With PET-OMat-S (machine-learned potential), we obtain for TaAl5 (space group P6_322, #182) a V/N of 16.3 Å3/atom.